- hydrogen-terminated 4H-SiC(0001) surface with one H bonded to each topmost Si, reaction Mo(CO)6 → Mo(CO)5* + CO, 0.98 nm² cell, gas at 10 Pa: transition-state theory on ωB97M-V//r²SCAN+rVV10 (remark: r2SCAN+rVV10 missed its lab check on sticking probabilities; on the hexagonally stacked one of this polytype's two terraces; the saddle may be that of another motion) Arrhenius activation energy of the reaction from the adsorbed state (250 °C) 1.40 eV, log10 of the rate constant of the reaction from the adsorbed state in s⁻¹ (250 °C) 0.4, log10 of the reverse rate constant in s⁻¹ (250 °C) 6.2, log10 of the reaction probability per collision (250 °C) -13.5
- silicon-I, Se at a substitutional site (Se<sub>Si</sub>), charge +2, no free-carrier scattering, 1e20 defects/cm³: r²SCAN + T-matrix and Boltzmann transport (remark: this method missed its lab check on dopants that give free carriers) mean phonon-defect scattering rate (1 THz) 0.12 ns⁻¹, mean phonon-defect scattering rate (1.5 THz) 0.75 ns⁻¹, mean phonon-defect scattering rate (2 THz) 3.3 ns⁻¹, mean phonon-defect scattering rate (3 THz) 77 ns⁻¹, mean phonon-defect scattering rate (4 THz) 110 ns⁻¹, mean phonon-defect scattering rate (6 THz) 77 ns⁻¹
- uncovered, distorted (100) face of TaN in its cubic phase, F atom (in F2S; bonded to S; one of 2 alike) of reacted SF6 (split into F2S (on Ta) and 4 × F (on Ta)), coverage 0.65 per nm²: PBEsol ΔSCF on r²SCAN+rVV10 geometries (remark: its lab check passed, but had no case like this; the thin slab distorts; the surface is metastable, as it has a lower form; the slab is probably too thin, so it may be 0.4 eV off; other products may be lower) core-level F 1s binding energy (from the Fermi level, calibrated to one measured line) 686.02 eV
- nitrided SiO2 on Si0.75Ge0.25(110) strained to Si, Ge atom (bonded to 2 Si at 2.39 Å and 2 Ge at 2.44 Å; 8.4 Å into the Si0.75Ge0.25 from the interface) in a stack: PBEsol ΔSCF on HSE06 geometries (remark: atoms' shifts narrowly missed their lab check; one small model of the interface) core-level Ge 2p binding-energy shift (relative to the mean line inside the Si0.75Ge0.25) 0.05 eV, initial-state part of the Ge 2p shift (relative to the mean line inside the Si0.75Ge0.25) 0.07 eV, final-state (screening) part of the Ge 2p shift (relative to the mean line inside the Si0.75Ge0.25) -0.02 eV